Compound	Symmetry	System	Functional	Remark	Result	experiment
ordered PbGe0.5Sn0.5	R3m	-	rSCAN	-	density of states within about 0.4 eV of the Fermi level 0.197 states/eV per atom	-
SnSi5(11-20) surface	P3m1	7.9 Å film, hydrogen-capped	SCAN	-	ionization potential 4.87 eV	-
Cu5W(10-10) surface	P6322	3.9 Å film	MACE-MPA-0 (machine-learned potential)	-	surface energy 1.82 J/m²	-
ordered Ge0.125Si0.875	P-43m	neutral interstitial Ge, 32-atom cell, Ge-rich	PET-OMAD-S (machine-learned potential)	-	formation energy 3.47 eV	-
TiRu(1 1 0) surface	Pm-3m	8.6 Å film	DFT-PBEsol	doubtful: it includes the strain energy of another functional's geometry	surface energy 2.83 J/m²	-
ordered Zn0.5Cd0.5O	P4/mmm	-	DFT (LDA)	-	density of states within about 0.4 eV of the Fermi level 0.130 states/eV per atom; shear modulus (Hill average) 68.33 GPa; Young's modulus (Hill average) 182.3 GPa; energy of mixing from CdO and ZnO in the Fm-3m structure 122.7 meV/atom; Poisson's ratio (Hill average) 0.334; longitudinal speed of sound in a polycrystal 5.925 km/s	-
CdIn2Se4	I-42m	(101) surface, 10.4 Å film	HSE06@PBE	-	electron affinity 4.47 eV	-
GaAl2In3N6(0 1 0) surface	Cm	14.9 Å film	MACE-MPA-0 (machine-learned potential)	-	surface energy 1.30 J/m²	-
PtTiSTe3	Pm	Bi-on-Te substitution (site 2 of 3), 1 in 12	DFT (LDA)	doubtful: it includes the strain energy of another functional's geometry	substitution energy 0.31 eV	-
ordered PbSi1.5Ge0.5	P-6m2	-	DFT-PBEsol	doubtful: it includes the strain energy of another functional's geometry	energy of mixing from PbGe2 and PbSi2 in the P-6m2 structure 15.23 meV/atom	-
LN	C2/c	-	LAK	-	calculated smallest direct gap 4.228 eV	LiNbO3 (R3c): smallest direct gap 3.9 eV (single crystal, 298 K, direct transition)
NbTa2Ge6	C222	-	DFT-r2SCAN	-	density of states within about 0.2 eV of the Fermi level 0.369 states/eV per atom	-
A15 PbNb3	Pm-3n	Ga-on-Pb substitution, 1 in 8	DFT-PBE	doubtful	density of states within about 0.4 eV of the Fermi level 1.081 states/eV per atom	-
Sn2HfGeN4	Cm	-	DFT-r2SCAN	doubtful: it includes the strain energy of another functional's geometry	formation energy -0.47 eV per atom	-
Bi2CuLiO6	R32	-	DFT-PBEsol	doubtful: it includes the strain energy of another functional's geometry	energy of mixing from LiBiO3 and CuBiO3 in the R-3c structure -4.756 meV/atom	-
Al2GeSiO7	Cm	Sb-on-Si substitution, 1 in 4	r²SCAN+rVV10	-	net spin moment of the cell 1 μB; largest spin moment on one atom 0.165 μB	-